DFT results

compound & symmetry & case & theory & remark & result \\
\hline
ordered InP0.4As0.6 & Cm & at 6 GPa & PBEsol & - & lowest optical-branch frequency at the BZ center (negative for an imaginary mode) 38.80 1/cm \\
TaPt3 & P4/mmm & - & HSE06 & - & formation enthalpy -0.5 eV atom⁻¹ \\
Fr2Na3Br4Cl & C2/m & - & r2SCAN & - & static dielectric constant 6 \\
NbTi & Cmmm & - & r2SCAN & - & mean atomic volume 17 A^3/atom \\
ordered Sn0.25Si0.75 & Pmma & -3% uniaxial strain along [001] & GFN1-xTB (tight binding) & - & mean atomic volume 24 A^3/atom \\
Sr2CN2F2 & P-3m1 & -1% uniaxial strain along [1-100] & SevenNet-l3i5 (machine-learned potential) & - & strain-induced change in total energy 0.351 meV per atom; uniaxial normal stress (compression negative) -0.642 GPa \\
BaTaP2 & R-3m & - & PBEsol & - & Debye temperature derived from elastic moduli 319.1 K \\
MgSbAs & Pna2_1 & - & optPBE-vdW & - & mean atomic volume 32 A^3/atom \\
Y2Mn2CoNiGe4 & C222 & - & PBEsol & - & mean density of states in a window of roughly ±0.2 eV centred on E_F 0.924 states/eV per atom; DOS spin polarization near E_F -21.16 %; Voigt–Reuss–Hill shear modulus 58.13 GPa; VRH-averaged elastic modulus E 149.7 GPa; max. atomic spin moment m_s 2.458 μ_B; polycrystalline Poisson's ratio ν (Hill average) 0.288 \\
Na4Br3F & Pm-3m & - & r2SCAN & - & average electron effective mass 0.38 mₑ \\
YScIn2N4 & Pmm2 & - & PBEsol & - & static dielectric constant 55 \\
BeCN2 & I-4m2 & - & PET-OMat-S (machine-learned potential) & - & Voigt–Reuss–Hill shear modulus 36.90 GPa; VRH-averaged elastic modulus E 100.3 GPa; elastic tensor component C11 203.9 GPa; elastic tensor component C12 6.45 GPa; elastic tensor component C13 81.60 GPa; elastic tensor component C33 445.6 GPa \\
Fe2CuPt & P4/mmm & - & r2SCAN & doubtful: the cell and its end members may not have kept one structure & mixing energy relative to Fe3Pt and Cu3Pt in the Pm-3m structure -9.480 meV per atom \\
CaSr2As2 & P-3m1 & - & r2SCAN & - & directional harmonic mean hole mass ⟨1/m_h*⟩⁻¹ 0.341 mₑ \\
BaAg2O2 & I4_1/amd & - & MACE-MPA-0 (machine-learned potential) & - & mean atomic volume 20 A^3/atom \\
MgAu6In & P-6m2 & - & PET-OMAD-S (machine-learned potential) & - & elastic tensor component C44 30.70 GPa; polycrystalline Poisson's ratio ν (Hill average) 0.406; polycrystalline longitudinal elastic wave velocity v_l 3.238 km s⁻¹; aggregate shear-wave velocity V_S 1.285 km s⁻¹; Debye temperature derived from elastic moduli 167.5 K \\